Calculated properties

With DFT-r2SCAN, we obtain for Al2BaFe2O7 (P63/m, no. 176) (at 4.5 GPa) a CBM effective mass of 3.68 m₀.

Calculations on C10H8N2 (P21/c, no. 14) (at 3 GPa) with rVV10 yield a CBM effective mass of 3.51 m₀.

Calculations on PbCdSe2 (P63mc) (-3% uniaxial strain along [11-20]) with DFT-r2SCAN yield a CBM effective mass of 0.29 m₀.

Calculations on ClH (Pnma, no. 62) (at 1.5 GPa) with HSEsol yield a CBM effective mass of 0.44 m₀.